Simulation summary

r2SCAN+rVV10 predicts that polar orthorhombic (Pca21) Hf0.5Zr0.5O2 with Ca on 3.12% of the cation sites and compensating vacancies on 1.56% of the O sites ((001) film at -1% biaxial strain, one quasi-random Zr16Hf15CaO63 cell, uniform polarization reversal with the polar and spacer layers swapping roles) has a mean travel of the anions relative to the cations of 0.552 Å and an effective charge of an anion over its travel of -2.00 e.

r2SCAN+rVV10 gives polar Pca2₁ Hf0.5Zr0.5O2 with cation-site fractions of 12.5% Ga and 12.5% Ta (stress-free, one quasi-random Hf12Zr12Ga4Ta4O64 cell, uniform polarization reversal with the polar and spacer layers swapping roles) a mean travel of the anions relative to the cations of 0.447 Å and an effective charge of an anion over its travel of -1.94 e.